Formula & Space group & Theory & Calculated E$_{g}$ [eV] \\
\hline
ordered inverse spinel magnesium gallate & P4$_{1}$22, No. 91 & HSE06 & 4.76 \\